Computed values

Task: estimate the SevenNet-l3i5 (machine-learned potential) result for BaSrGe$_{2}$S$_{6}$ in No. 187.
Answer: ΔE$_{f}$ -0.9 eV per atom

Task: estimate the PBE result for Ag$_{3}$Bi$_{2}$PSe$_{6}$ in No. 164 (remark: doubtful).
Answer: mean density of states in a window of roughly ±0.4 eV centred on E$_{F}$ 0.123 states/eV per atom

Task: estimate the HSE06 result for InAlPSb in No. 156.
Answer: theoretical E$_{g}$^dir 0.785 eV

Q: What does PBEsol give for PtPdGa2 in P4/mmm?
A: The volume is 15 A^3/atom.

Task: estimate the LDA result for TiCu in No. 129 (-3% biaxial strain in the (001) plane) (remark: without LO-TO splitting).
Answer: ω$_{max}$(Γ) 320 1/cm

Task: estimate the PBE0@PBE result for SiO2 in P6222.
Answer: theoretical energy band gap 8.1 eV
In the lab, SiO2 (phase not stated) shows a band gap of 9.0 eV (300 K).

Q: What does optB86b-vdW give for Ta$_{2}$TiVC$_{4}$ in No. 12 (+1.2% uniaxial strain along [010])?
A: The mean density of states in a window of roughly ±0.2 eV centred on E$_{F}$ is 0.422 states/eV per atom.

Q: What does rev-vdW-DF2 give for HfVS$_{4}$ in No. 164?
A: The lattice parameter along the a axis is 3.451 Å, the unit-cell edge length c is 11.37 Å, the ρ$_{calc}$ is 5.062 g cm⁻³, the average nearest-neighbor distance is 2.458 Å, the shortest S nearest-neighbour distance is 2.406 Å and the largest S–ligand distance in the first coordination shell is 2.510 Å.

Q: What does mBJ give for Mg$_{5}$Se$_{4}$Te in No. 119?
A: The CBM effective mass is 0.28 m_0.

Task: estimate the PBEsol result for W$_{2}$MoO$_{9}$ in No. 164 (+1.6% uniaxial strain along [0001], other dimensions held) (remark: doubtful: the gap is so narrow that the bands may be inverted).
Answer: CBM effective mass 0.22 m_0

Task: estimate the PBE+D3(BJ) result for W3ReS8 in Pmm2.
Answer: largest S–ligand distance in the first coordination shell 2.437 Å

Task: estimate the PET-OMat-S (machine-learned potential) result for ThGa$_{2}$ in No. 191 (+0.75% biaxial strain in the (0001) plane).
Answer: strain energy per atom 1.414 meV atom⁻¹ and mean in-plane stress (negative in compression) 1.310 GPa

Task: estimate the PBE result for SiSe$_{2}$ in No. 122.
Answer: theoretical E$_{g}$^dir 2.520 eV

Q: What does GLLB-SC give for BeBrCl in No. 55?
A: The direction-averaged hole mass m$_{h}$ (harmonic mean) is 2.049 m_0.

Task: estimate the PBEsol result for perovskite RbMnF3 in Pm-3m (-1.5% biaxial strain in the (001) plane).
Answer: magnetic moment 0.0 μB per atom

Task: estimate the r2SCAN result for a nanosheet of Hg$_{2}$ClBr$_{3}$.
Answer: electron affinity 4.3 eV